Calculated properties

At the LAK on r2SCAN geometries level, an In atom (neighbours O at 2.10, 2.12, 2.16, 2.18 and 2.41 Å; nearest metal In at 3.27 Å; 3.98 Å from the defect) at an O vacancy (charge +1; the missing O was bonded to 4 In; nearest metals In at 1.7 Å, In at 2.4 Å, In at 2.5 Å, In at 2.8 Å and Zn at 3.6 Å) in indium zinc oxide (amorphous, 2 In per 1 Zn) (remark: a learned potential made the glass; it may ionize in a larger cell; this form is never the stable one in HSE06) shows a net s spin on the atom (in its PAW sphere) of 0.002 electrons, a net p spin on the atom (in its PAW sphere) of -0.001 electrons and a net d spin on the atom (in its PAW sphere) of 0.003 electrons.
At the DFT-r2SCAN level, interstitial O in amorphous Ga-Zn oxide (Ga:Zn = 2:1) (at a site where it rests at charge 0 as a peroxide ion, with O bonded to Ga at 1.85 Å, Ga at 1.97 Å, and O bonded to Zn at 2.03 Å, Ga at 2.13 Å) (remark: a learned potential made the glass; not checked against measurements, and a related check on crystals missed; one site in one model) shows a transition level above valence band (0/-2) of 0.39 eV.
At the r2SCAN+rVV10 level, RuO4 adsorbed on a full inhibitor layer of benzenethiol (bound by PhSH + NH2* → C6H5S* + NH3; 3.4 per nm²) on amorphous Si₃N₄ surface with 4.3 NH₂ nm⁻² and 4.3 NH nm⁻² (1.16 nm² cell) (remark: not checked against measurements; one patch of a glass that a learned potential made; the slab has a lower form) shows a molecular adsorption energy (negative if bound) of -0.38 eV.
According to rev-vdW-DF2, the atomic N adsorbate on the Mo(110) slab (1.8 N atoms/nm², most stable site) has a largest displacement of a host atom of 0.11 Å and a strain energy of the host lattice of 0.17 eV.
According to r2SCAN+rVV10, atomic H adsorbed on Ru(0001), with a full layer of H in fcc hollows (coverage 0.99 per nm²) has a net Bader charge on the adsorbate of -0.06 e, a work function change on adsorption of -0.06 eV and a magnitude of the adsorbate's Hirshfeld spin moment of 0.00 μB.
According to harmonic transition-state theory on rev-vdW-DF2, the reaction CH3C(C)CCH3* → CH3C(C)CCH2* + H* on Ru/Si-terminated CsCl-type RuSi(110) (remark: this method missed its lab check on barriers) has a log10 of the forward rate constant in s⁻¹ (200 °C) of 6.7, a log10 of the forward rate constant in s⁻¹ (300 °C) of 7.8, a log10 of the forward rate constant in s⁻¹ (400 °C) of 8.5 and a log10 of the backward rate constant in s⁻¹ (300 °C, per site at unit coverages) of 9.0.
At the r2SCAN+rVV10 level, the reaction PH3(g) → PH2* + H* (dissociative adsorption) at the two atoms of one dimer (bare Ge and bare Ge) on otherwise H-covered Si(001) with a (2×1) reconstruction (2.36 nm² cell) (remark: not checked against measurements) shows an adsorption energy before reaction (negative if bound) of -0.98 eV and a reaction energy (from the separated reactants to the product) of -1.84 eV.
At the r2SCAN+rVV10//PBE0-D3(BJ) level, the gas-phase reaction Ti(CH3)2Cp2 → Ti(CH2)Cp2 + CH4 (remark: the same calculation in ωB97M-V missed its lab check on main-group barriers) shows an activation enthalpy at 298 K (one step) of 119.7 kJ/mol.
According to transition-state theory on optB88-vdW//r2SCAN+rVV10, the reaction phenol → C6H5O* + H* (by C-H scission, on the surface's metal atoms) on pristine (100) surface of TiN (1.16 nm² cell, gas at 10 Pa) (remark: r2SCAN+rVV10 missed its lab check on sticking probabilities; assumes that the H is carried off; with estimated vibrations) has a log10 of the net rate per site in s⁻¹, ignoring competing reactions (150 °C) of -5.6, a log10 of the net rate per site in s⁻¹, ignoring competing reactions (250 °C) of -4.6, a log10 of the net rate per site in s⁻¹, ignoring competing reactions (350 °C) of -4.0 and a log10 of the net rate per site in s⁻¹, ignoring competing reactions (450 °C) of -3.5.
According to DFT-r2SCAN, the Si–P complex (Si_In–P_In) in zinc-blende InP in F4̄3m, #216 (charge +1, Cs symmetry, local vibrational mode: the 4th highest of 10 found about its light atoms) (remark: the defect has a further local mode, which wasn't calculated; further local modes may be missing) has a share of the mode's kinetic energy (on the defect's P) of 0.42, a share of the mode's kinetic energy (on a P 2.27 Å from the defect's P) of 0.35, a share of the mode's kinetic energy (on a P 2.29 Å from the defect's P, the higher in share of 2 such) of 0.09, a share of the mode's kinetic energy (on a P 2.29 Å from the defect's P, the lower in share of 2 such) of 0.07 and an angle of the motion from a ⟨111⟩ direction (for the defect's P) of 15 degrees.
At the optB88-vdW//rev-vdW-DF2 level, the surface reaction CH₃C(CH₂)CH₃_ads → CH₃CCH₃_ads + CH₂_ads on tetragonal WSi₂(112), Si termination (remark: the same calculation in rev-vdW-DF2 missed its lab check) shows an activation barrier from the adsorbed reactant of 1.58 eV and an energy of the transition state relative to the gas-phase reactant of 0.32 eV.
At the DFT-r2SCAN level, an In atom (with a share of the trapped electrons; neighbours O at 2.14, 2.17, 2.18 and 2.23 Å; nearest metal In at 2.70 Å; 1.75 Å from the defect) at an O vacancy (charge 0; the missing O was bonded to 2 In and 1 Zn; nearest metals In at 1.8 Å, In at 1.8 Å, Zn at 2.9 Å, Zn at 3.4 Å and Ga at 3.6 Å) in amorphous form of InGaZnO₄ (remark: a learned potential made the glass) shows a gain of s electrons in the atom's sphere (relative to the same atom without the defect) of 0.08.
According to PBE0-D3(BJ) on r2SCAN+rVV10 geometries, one Cl2 molecule in organosilicate glass (SiCOH) with 25% of its bridges as Si-CH₂-Si (Si₃₂C₁₆O₄₈H₃₂ model) (at one cell's lowest site, centred 2.85 Å from the nearest atom of the undisturbed glass, closest contact Cl to H 2.42 Å) (remark: not checked against measurements; the glass is a bond-switching model; for the intact gas, which may also react with the glass) has a solution energy (from the free gas, negative if bound) of -0.50 eV.
According to ωB97M-V//ωB97X-D3(BJ), gaseous BMeEt (name: ethyl(methyl)boron) has a B 2p share of the extra electron's orbital in the relaxed anion of 47 %, a B 2s share of the extra electron's orbital in the relaxed anion of 20 %, a H 1s share of the extra electron's orbital in the relaxed anion of 12 %, a share of the extra electron's orbital in the relaxed anion that lies outside the free atoms' occupied shells of 16 % and a root-mean-square radius of the extra electron's orbital in the relaxed anion of 2.2 Å.
According to ωB97M-V//ωB97X-D3(BJ), gaseous Al(OEt)3 (name: triethoxoaluminium) has a Al 3p share of the extra electron's orbital in the relaxed anion of 38 %, a Al 3s share of the extra electron's orbital in the relaxed anion of 30 %, a O 2p share of the extra electron's orbital in the relaxed anion of 13 %, a share of the extra electron's orbital in the relaxed anion that lies outside the free atoms' occupied shells of 12 % and a root-mean-square radius of the extra electron's orbital in the relaxed anion of 2.2 Å.
According to DFT-r2SCAN, interstitial Ca diffusion in monoclinic ZrO₂ (path: the lowest for long-range travel within one plane, charge +2) (remark: a rival form or path lies close; not checked against measurements) has a lowest principal value of the saddle's elastic dipole less the ground state's orientation average (positive if it expands the crystal) of 3.8 eV, a middle principal value of the saddle's elastic dipole less the ground state's orientation average (positive if it expands the crystal) of 5.1 eV and a highest principal value of the saddle's elastic dipole less the ground state's orientation average (positive if it expands the crystal) of 12.0 eV.
At the ωB97X-D3(BJ) level, gaseous IrF3(NH2)⁻ (triplet, anion of: amidotrifluoroiridium) shows a largest F-Ir-N angle of 180 degrees.
According to r2SCAN+rVV10, the ferroelectric orthorhombic phase of HfO₂ with 25% Zr on cation sites, the dopants filling neighbouring cation layers perpendicular to [010] one after another (stress-free, Hf24Zr8O64 cell, uniform polarization reversal through the tetragonal structure) has a volume per cation site (at the transition state) of 33.33 Å³ and a computed band gap (at the transition state) of 5.04 eV.
According to ωB97M-V//ωB97X-D3(BJ), the gas-phase fragmentation of IrCl(NH₂)⁺ to Cl⁺ and neutral Ir(NH₂) (remark: not checked against measurements) has a dissociation energy at 0 K of 8.04 eV.
According to PBE0-D3(BJ)//ωB97X-D3(BJ), the gas-phase dissociative electron attachment e⁻ + BMe(NH2)2 → BMe(NH2)⁻ + NH2 (remark: not checked against measurements) has a thermochemical threshold energy at 0 K of 5.44 eV.
At the PBEsol on rescaled r2SCAN geometries (VASP) level, interstitial Fe at the (111) extrinsic stacking fault in cubic Si in Fd3̄m, #227 (charge 0) (remark: not checked against measurements) shows a segregation energy (on the lowest site in or beside the fault, negative if bound) of -0.224 eV.
According to DFT-HSE06, the C self-interstitial (Cᵢ) in cubic diamond (C) (charge +1, spin 1/2, about D2 symmetry, nucleus: C with 4 C at 1.49 to 1.55 Å, 2.23 Å from the atom with the most spin, mean of 4 alike) has a principal ¹³C hyperfine value (smallest in size) of 21.9 MHz, a principal ¹³C hyperfine value (middle in size) of 22.0 MHz, a principal ¹³C hyperfine value (largest in size) of 34.3 MHz and a core-polarization part of the isotropic ¹³C hyperfine coupling of -3.64 MHz.
At the DFT-r2SCAN level, an O atom (bonded to 3 In and 1 Zn; 3.93 Å from the defect) at interstitial H (charge -1; as H on metal; nearest metals Zn at 1.7 Å, In at 1.9 Å, Zn at 2.3 Å, In at 2.7 Å and In at 3.3 Å) in amorphous indium gallium zinc oxide with an atomic ratio of In:Ga:Zn = 3:1:1 (remark: not checked against measurements; a learned potential made the glass; usually not the lowest form at this charge; includes a lasting rearrangement of the glass; without the cell's charged background, about 0.2 eV higher per unit of positive charge; with the core hole its sign may differ) shows an initial-state O 1s binding-energy shift (relative to its element's mean in the defect-free film) of 0.00 eV and an initial-state O 1s binding-energy shift (relative to the same atom without the defect) of 0.00 eV.
According to r2SCAN+rVV10, the reaction O-H* + Hf(OtBu)4 → O-Hf(OtBu)3* + tBuOH (Hf(OtBu)4 = tetrakis(tert-butoxo)hafnium) at a full inhibitor layer of (dimethylamino)trimethylsilane (bound by SiMe3(NMe2) + H* → SiC3H9* + C2H7N; 2.8 per nm²), less one molecule per cell, on a-SiO₂ slab with 4.1 surface OH per nm² (1.45 nm² cell) (remark: one patch of a glass that a learned potential made; the slab has a lower form) has a reacting H-O distance at the transition state (shorter of two) of 1.14 Å, a reacting H-O distance at the transition state (longer of two) of 1.30 Å, a reacting Hf-O distance at the transition state (shorter of two) of 2.12 Å and a reacting Hf-O distance at the transition state (longer of two) of 2.41 Å.